When rhombohedral In$_{7}$P$_{4}$As$_{3}$ (No. 160) (ordering with R3m symmetry, 29% of pairs unlike) is calculated with GW (G0W0@r2SCAN), the calculated lowest direct band-gap energy E$_{dir}$ is 0.758 eV.
When La2PbI2 (R-3m) (-0.5% biaxial strain in the (001) plane) is calculated with M05-2X, the calculated lowest direct band-gap energy E$_{dir}$ is 3.032 eV and the median of the energy distribution of optical transitions is 6.032 eV.
We ran DD-PBE0 on rhombohedral SrPbCl$_{6}$ (No. 148) and found that its calculated lowest direct band-gap energy E$_{dir}$ is 3.797 eV.
When cubic K$_{3}$NaNb$_{4}$O$_{12}$ (No. 229) (-2.4% biaxial strain parallel to (111)) is calculated with MVS, the calculated lowest direct band-gap energy E$_{dir}$ is 2.121 eV.
When C10H10Ru (Pnma) is calculated with rVV10, the calculated lowest direct band-gap energy E$_{dir}$ is 3.135 eV.
When 9R-barium metasilicate (-0.75% biaxial strain parallel to (0001)) is calculated with HSE03, the calculated lowest direct band-gap energy E$_{dir}$ is 5.587 eV.
We ran TASK on tetragonal Sr$_{3}$CaZr$_{4}$O$_{12}$ (No. 111) and found that its calculated lowest direct band-gap energy E$_{dir}$ is 5.010 eV.
We ran HSE06+D3 on CH4N2Se (Pmc21) (at 2 GPa) and found that its calculated lowest direct band-gap energy E$_{dir}$ is 3.867 eV.